According to HSE06, cubic Ti₄Rh₄Sb₃As (#215) has a strong optical absorption onset E_onset at 10 μm⁻¹ of 2.505 eV, a reflectance R at λ = 589 nm of 41.42 %, an index of refraction n for 589 nm light of 4.611, a k (589 nm) of 0.045, an index of refraction n for 193 nm light of 2.002 and a k (193 nm) of 1.987. According to PBEsol, tetragonal La₂MoO₆ (#121) (external pressure of 3 GPa) has a strong optical absorption onset E_onset at 10 μm⁻¹ of 4.085 eV, a reflectance R at λ = 589 nm of 15.59 %, an index of refraction n for 589 nm light of 2.305, a k (589 nm) of 0.000, an index of refraction n for 193 nm light of 2.131 and a k (193 nm) of 1.398. At the r2SCAN+D3(BJ) level, cubic CaH₂ (#225) shows a strong optical absorption onset E_onset at 10 μm⁻¹ of 3.859 eV, a reflectance R at λ = 589 nm of 11.36 %, an index of refraction n for 589 nm light of 2.017, a k (589 nm) of 0.000, an index of refraction n for 193 nm light of 1.581 and a k (193 nm) of 0.696. At the r²SCAN level, trigonal HgGeS (#156) shows a strong optical absorption onset E_onset at 10 μm⁻¹ of 1.650 eV, a reflectance R at λ = 589 nm of 39.26 %, an index of refraction n for 589 nm light of 3.564, a k (589 nm) of 1.625, an index of refraction n for 193 nm light of 1.516 and a k (193 nm) of 2.275. At the TPSS level, orthorhombic PbBi₂S₄ (#63) shows a strong optical absorption onset E_onset at 10 μm⁻¹ of 1.729 eV, a reflectance R at λ = 589 nm of 47.98 %, an index of refraction n for 589 nm light of 5.185, an index of refraction n for 193 nm light of 0.999 and a k (193 nm) of 1.697. According to HSE06, hexagonal RbKNaSb (#186) has a strong optical absorption onset E_onset at 10 μm⁻¹ of 2.013 eV, a reflectance R at λ = 589 nm of 31.46 %, an index of refraction n for 589 nm light of 3.400, a k (589 nm) of 0.694, an index of refraction n for 193 nm light of 0.782 and a k (193 nm) of 0.867. At the DD-r2SCANH level, Cd4Ga6O12S (I-43m) shows a strong optical absorption onset E_onset at 10 μm⁻¹ of 4.830 eV, a reflectance R at λ = 589 nm of 7.204 %, an index of refraction n for 589 nm light of 1.734, a k (589 nm) of 0.000, an index of refraction n for 193 nm light of 1.956 and a k (193 nm) of 0.338. According to HSE06, monoclinic Ga₆As₃P₂Sb (#8) (uniaxially strained by +2% along [001]) has a strong optical absorption onset E_onset at 10 μm⁻¹ of 1.838 eV, a reflectance R at λ = 589 nm of 40.71 %, an index of refraction n for 589 nm light of 4.383, a k (589 nm) of 0.771, an index of refraction n for 193 nm light of 1.389 and a k (193 nm) of 2.780.